## CdCl2 in P-4m2
r²SCAN+D3(BJ) results
remark: doubtful
lattice constant c: 5.062 Å
mean spacing of the layers: 5.062 Å

## InScN2 in R-3m, No. 166, neutral V_N (next to 6 In), 32-atom cell, μ_i = μ_i(pure element)
DFT-LDA results
remark: doubtful: it includes the strain energy of another functional's geometry
defect formation energy: 1.87 eV

## gallium selenide (GaSe), neutral V_Se (site 2 of 3) in a sheet, Ga-rich limit, 36-atom supercell
DFT (PBE) results
remark: doubtful: it includes the strain energy of another functional's geometry
defect formation energy: 1.24 eV

## L11 CuNi in R-3m, No. 166, Au_Cu, with 6.25% gold
DFT (PBEsol) results
lattice constant a: 2.488 Å
lattice constant c: 12.29 Å
mean distance from the doped site to its 12 nearest neighbours: 2.550 Å
change in volume per atom: 1.851 %

## Ga4InAs4P in I-4, No. 82
DFT (r2SCAN) results
remark: doubtful: it includes the strain energy of another functional's geometry
energy of formation: -0.44 eV per atom

## TiPdSi2 in Pmc21, (010) surface, 4.8 Å film
AM05 results
remark: doubtful: it includes the strain energy of another functional's geometry
surface energy: 1.51 J/m²

## Zr3HfO8 in I-42m, No. 121, neutral H_i, 24-atom cell, μ_i = μ_i(pure element)
MACE-MPA-0 (machine-learned potential) results
defect formation energy: 0.65 eV

## PdPtTe4 in P21/c, No. 14
PET-MAD-S 1.6 (machine-learned potential) results
energy of formation: -0.27 eV per atom

## AgAl3 in Pm-3m, No. 221
MACE-MPA-0 (machine-learned potential) results
volume: 16.7 Å³ per atom

## Zn6Hg4Te5SSe4 in Pm, No. 6
DFT (PBE) results
density: 6.259 g/cm³
mean distance to the nearest neighbour: 2.575 Å
lattice constant a: 7.480 Å
lattice constant b: 4.330 Å
lattice constant c: 18.04 Å
β of the conventional cell: 98.01 °

## WGeSi in I4mm, (100) surface, 4.9 Å film
DFT-LDA results
work function: 5.02 eV

## magnesium tantalate (MgTa2O6) in P42/mnm, No. 136, (001) face, thickness t = 9.2 Å
SevenNet-l3i5 (machine-learned potential) results
surface energy: 1.83 J/m²

## Nb2TaC3 in Immm, No. 71, (010) face, thickness t = 8.9 Å
DFT (r2SCAN) results
work function: 3.45 eV

## TiSi4C5 in R3m, No. 160, neutral V_Si (site 1 of 4), 40-atom supercell
rSCAN results
calculated widest gap near the Fermi level: 0.852 eV
calculated gap between filled and empty levels: 0.852 eV

## ZrHf3C4 in R-3m, No. 166, Mo_Hf (site 2 of 2), 1 out of 12
DFT (PBE) results
lattice constant a: 3.282 Å
lattice constant c: 32.16 Å
mean distance from the doped site to its 6 nearest neighbours: 2.264 Å
change in volume per atom: -1.360 %

## AlInN2 in I-42d, No. 122, (110) face, thickness t = 9.9 Å
BLYP results
electron affinity: 3.93 eV

## TaPb2ScO6 in Amm2, No. 38, In_Pb, 1 out of 6
DFT (PBE) results
substitution energy: 1.14 eV

## B2 MnNi, (110) face, thickness t = 16.3 Å
DFT (PBEsol) results
mean distance to the nearest neighbour: 2.459 Å
distance between the film's outermost nuclei: 14.35 Å
shortest distance between two atoms: 2.376 Å

## SnSi6Ge7 in R3, No. 146, C_Ge (site 3 of 3), 1 out of 21
SevenNet-0 (machine-learned potential) results
substitution energy: 1.74 eV

## manganese selenate (MnSeO4) in Cmcm, No. 63
DFT (r2SCAN) results
net moment: 0.83 μB per atom

## titanium aluminide (TiAl) in P-3m1, No. 164, (10-10) face, thickness t = 10.2 Å
WC results
density of states within about 0.2 eV of the Fermi level: 1.009 states/eV per atom

## Th2SbN2 in I4/mmm, No. 139, neutral V_Sb, (001) biaxial strain ε = -2%, 25-atom cell, relative to the pure elements
DFT (r2SCAN) results
defect formation energy: 1.25 eV

## VTaO5 in P21/m, No. 11, (010) face, thickness t = 5.6 Å
DFT (PBEsol) results
calculated smallest direct gap: 2.209 eV

## CoCuGe2 in Pmn21
DFT (PBEsol) results
remark: without LO-TO splitting
top optical phonon: 271 cm⁻¹